Calculated properties

Formula  Space group  Method  net spin moment [Bohr magnetons per atom]
UPtSn  P-62m  mBEEF  0.97